Crystal  Space group  Case  Method  Remark  Result
In2B2Al3As7  R3m, rhombohedral  -2% (0001) biaxial strain  GGA-PBEsol  -  elastic strain energy 8.121 meV atom⁻¹; average in-plane stress (σ_xx + σ_yy)/2 (tensile > 0) -3.057 GPa
Al4SiC4  P63mc, hexagonal  biaxially strained by -3% in the (0001) plane, cell otherwise fixed  PET-OMAD-S+D3(BJ) (machine-learned potential)  -  elastic strain energy 32.79 meV atom⁻¹; average in-plane stress (σ_xx + σ_yy)/2 (tensile > 0) -17.18 GPa
MoRh2Pt  Pmm2, orthorhombic  ε_[010] = +1.5%, uniaxial  MACE-MPA-0 (machine-learned potential)  -  elastic strain energy 3.459 meV atom⁻¹; σ (uniaxial, tension positive) 5.002 GPa
MgZnTe2  Pmn21  +2% uniaxial strain along [100]  PET-MAD-S 1.6+D3(BJ) (machine-learned potential)  -  elastic strain energy 1.742 meV atom⁻¹; σ (uniaxial, tension positive) 0.909 GPa
Sn3Ge12Si  R3m, rhombohedral  +0.8% (0001) biaxial strain  SevenNet-l3i5 (machine-learned potential)  -  elastic strain energy 0.915 meV atom⁻¹; average in-plane stress (σ_xx + σ_yy)/2 (tensile > 0) 0.717 GPa
BaS  P63/mmc  +4.5% shear strain between [0001] and [11-20]  GGA-PBEsol  -  elastic strain energy 5.272 meV atom⁻¹; stress in shear 1.191 GPa
ScSbS  P4/nmm, tetragonal  ε_[001] = +1.5%, uniaxial  PET-OMat-S (machine-learned potential)  -  elastic strain energy 1.829 meV atom⁻¹; σ (uniaxial, tension positive) 1.825 GPa
Cd3ZnSSe3  P3m1, trigonal  ε_[1-100] = +1.5%, uniaxial  MACE-MPA-0 (machine-learned potential)  -  elastic strain energy 0.683 meV atom⁻¹; σ (uniaxial, tension positive) 0.530 GPa
NbVN2  Pmm2, orthorhombic  uniaxial [010] strain of +1.5%, laterally clamped  SevenNet-0 (machine-learned potential)  -  elastic strain energy 3.251 meV atom⁻¹; σ (uniaxial, tension positive) 6.880 GPa
L12 TiPd3  -  biaxially strained by +2.4% in the (111) plane, cell otherwise fixed  SevenNet-l3i5 (machine-learned potential)  -  elastic strain energy 19.20 meV atom⁻¹; average in-plane stress (σ_xx + σ_yy)/2 (tensile > 0) 7.906 GPa
WS3  Pm-3m, cubic  ε_[111] = -0.5%, uniaxial  r²SCAN  doubtful: the k-mesh, or the interpolation on it, may be too coarse  elastic strain energy 0.174 meV atom⁻¹; σ (uniaxial, tension positive) -0.387 GPa
PbGe7SeTe7  Cm  -4.5% uniaxial strain along [100]  SevenNet-0 (machine-learned potential)  -  elastic strain energy 0.329 meV atom⁻¹; σ (uniaxial, tension positive) -0.076 GPa
tetragonal SrHfO3  I4/mcm, tetragonal  ε_[110] = -0.75%, uniaxial  PET-MAD-S 1.6 (machine-learned potential)  -  elastic strain energy 0.680 meV atom⁻¹; σ (uniaxial, tension positive) -2.118 GPa
ZnS  P3m1, trigonal  -1% (10-10) biaxial strain  PET-OMAD-S (machine-learned potential)  -  elastic strain energy 1.638 meV atom⁻¹; average in-plane stress (σ_xx + σ_yy)/2 (tensile > 0) -1.367 GPa
antiperovskite Sr3SnO  -  [110]–[001] shear strain: +1.5%  optB88-vdW  -  elastic strain energy 0.796 meV atom⁻¹; stress in shear 0.626 GPa
InMn2Rh3  P4/mmm, tetragonal  ε_[001] = -0.8%, uniaxial  MACE-MPA-0 (machine-learned potential)  -  elastic strain energy 0.344 meV atom⁻¹; σ (uniaxial, tension positive) -0.934 GPa